compound  space group  case  functional  result
Sr2ZnGa3Al4  P-4m2  Au substituting for Ga (4-fold site), 1 in 12  r²SCAN  unit-cell parameter a 4.346 angstrom; c-axis lattice parameter 11.09 angstrom; mean dopant-site bond length (CN = 4) 2.560 angstrom; relative change in volume per atom -0.141 %
cubic intermetallic ScZrRuIr  F$\bar{4}$3m  Hf substitutional on Sc (Hf$_{\mathrm{Sc}}$), 1 of 8 replaced  r²SCAN  unit-cell parameter a 6.482 angstrom; mean dopant-site bond length (CN = 8) 2.792 angstrom; relative change in volume per atom 0.140 %
La6Ru2Zn  C2/m  -  r²SCAN  unit-cell parameter a 10.50 angstrom; lattice parameter b 5.290 angstrom; c-axis lattice parameter 9.243 angstrom
monoclinic Ge$_3$As$_2$P  C2/m  -  r2SCAN+D3(BJ)  unit-cell parameter a 15.78 angstrom; lattice parameter b 3.728 angstrom; c-axis lattice parameter 9.504 angstrom
monoclinic ordered In$_{0.5}$Al$_{0.5}$I$_2$  P2$_1$/m  -  r2SCAN+rVV10  unit-cell parameter a 7.077 angstrom; lattice parameter b 11.66 angstrom; c-axis lattice parameter 12.01 angstrom
monoclinic K$_2$SnSeTe  P2$_1$/m  Bi substitutional on Te (Bi$_{\mathrm{Te}}$), x_Bi = 12.5%  r²SCAN  unit-cell parameter a 9.218 angstrom; lattice parameter b 4.443 angstrom; c-axis lattice parameter 9.843 angstrom; mean dopant-site bond length (CN = 2) 2.963 angstrom; relative change in volume per atom -0.182 %
rhombohedral Ti$_2$NbMo$_3$N$_6$ (titanium niobium molybdenum nitride)  R3  W substitutional on Ti (W$_{\mathrm{Ti}}$) (site 1 of 2), 1 of 8 replaced  r²SCAN  unit-cell parameter a 4.961 angstrom; c-axis lattice parameter 16.90 angstrom; mean dopant-site bond length (CN = 6) 2.171 angstrom; relative change in volume per atom 0.200 %
monoclinic ordered Mg$_{0.25}$Cd$_{0.5}$Zn$_{0.25}$O  C2/m  Hg substitutional on Cd (Hg$_{\mathrm{Cd}}$), 1 of 8 replaced  r²SCAN  unit-cell parameter a 10.70 angstrom; lattice parameter b 3.151 angstrom; c-axis lattice parameter 5.458 angstrom; mean dopant-site bond length (CN = 6) 2.394 angstrom; relative change in volume per atom 0.745 %
AgCd2GaS4  Pmn21  Co substituting for Ga, 1 in 4  HSE  unit-cell parameter a 8.176 angstrom; lattice parameter b 6.951 angstrom; c-axis lattice parameter 6.635 angstrom; mean dopant-site bond length (CN = 4) 2.252 angstrom; relative change in volume per atom -0.434 %
tetragonal La$_3$Si$_2$N$_3$O$_4$  I$\bar{4}$m2  -  r²SCAN  unit-cell parameter a 3.661 angstrom; c-axis lattice parameter 21.29 angstrom
intermetallic FeSn  -  thin (10$\bar{1}$1)-oriented layer, approximately 8 Å thick  GGA-PBEsol  unit-cell parameter a 5.208 angstrom; lattice parameter b 12.56 angstrom; ⟨d$_{NN}$⟩ 2.538 angstrom; thickness between the outermost atoms 8.661 angstrom
MgZrSi2O7  C2  -  r²SCAN  unit-cell parameter a 6.506 angstrom; lattice parameter b 8.451 angstrom; c-axis lattice parameter 4.715 angstrom
cubic intermetallic MnNi$_2$Zn  Fm$\bar{3}$m  Au substitutional on Ni (Au$_{\mathrm{Ni}}$), 1 of 16 replaced  GGA-PBEsol  unit-cell parameter a 5.730 angstrom; mean dopant-site bond length (CN = 8) 2.568 angstrom; relative change in volume per atom 2.269 %
TiNi5Si  P4/mmm  Ag substituting for Ni (12-fold site), 1 in 20  r²SCAN  unit-cell parameter a 3.662 angstrom; c-axis lattice parameter 6.252 angstrom; mean dopant-site bond length (CN = 12) 2.615 angstrom; relative change in volume per atom 2.306 %
hexagonal intermetallic MgYAu$_2$  P6$_3$/mmc  Cd substitutional on Mg (Cd$_{\mathrm{Mg}}$), 1 of 8 replaced  r²SCAN  unit-cell parameter a 4.647 angstrom; c-axis lattice parameter 9.021 angstrom; mean dopant-site bond length (CN = 6) 2.847 angstrom; relative change in volume per atom 0.269 %
monoclinic V$_5$S$_8$ (vanadium sulfide)  C2/m  Cl substitutional on vanadium (Cl$_{\mathrm{V}}$) (site 3 of 3), 1 of 10 replaced  r²SCAN  unit-cell parameter a 11.09 angstrom; lattice parameter b 7.007 angstrom; c-axis lattice parameter 8.032 angstrom; mean dopant-site bond length (CN = 6) 2.851 angstrom; relative change in volume per atom 5.595 %